First-principles data

When YLuS<sub>3</sub> (110) (Cmcm) (14.3 Å film) is calculated with hybrid DFT (HSE06), the surface energy per unit area is 1.02 J/m^2.
When Ca2V2O7 (C2/m) is calculated with HSE06+BSE, the binding energy E<sub>bind</sub> of the lowest momentum-direct exciton is 2.321 eV, the lowest optically allowed excitonic transition energy is 3.208 eV and the index of refraction at 589 nm (excitons included) is 1.967.
We ran DFT (r2SCAN) on CuAu<sub>3</sub>In<sub>8</sub> (P422) and found that its N(E) within ~0.4 eV of E<sub>F</sub> is 0.332 states/eV per atom and its formation energy referenced to the I4/mcm phases of AuIn<sub>2</sub> and CuIn<sub>2</sub> is -3.413 meV per atom.
When B substituting for Zn in ZnGaAlS4 (I-4) (1 in 5) is calculated with DFT (r2SCAN), the substitution energy is 4.09 eV.
We ran DFT-PBEsol on Pd<sub>6</sub>Ag<sub>2</sub>B (111) (Fm-3m) (4.6 Å film) and found that its computed E<sub>gap</sub> is 0.00 eV.
We ran DFT (LDA) on PtGaAl<sub>4</sub> (I4<sub>1</sub>/amd) and found that its N(E) within ~0.4 eV of E<sub>F</sub> is 0.236 states/eV per atom.
We ran DFT (r2SCAN) on Au<sub>2</sub>Al (Pnma) and found that its N(E) within ~0.4 eV of E<sub>F</sub> is 0.210 states/eV per atom.
We ran HISS on Mn substituting for Fe (next to 8 Fe) in Fe5Si3 (Im-3m) (10% Mn) and found that its N(E) within ~0.4 eV of E<sub>F</sub> is 0.154 states/eV per atom, its electron spin polarization in an energy window around E<sub>F</sub> is 98.95 %, its net spin magnetisation per cell is 7 μB and its largest atomic spin magnetic moment is 3.481 μB.